Simulation summary

A Cl atom (bonded to Hf) of intact adsorbed HfCl4 on pristine ($\bar{1}$11) facet of m-ZrO$_{2}$ (areal coverage of 0.75 per square nanometer) was studied in PBEsol ΔSCF on r2SCAN+rVV10 geometries (remark: its lab check passed, but had no case like this; partly dissociated, with a bond stretched by over 18%), where its Cl 2p3/2 BE (vs. E$_{vac}$ of the adsorbate-free surface, one-point calibration to experiment) equals 203.65 eV.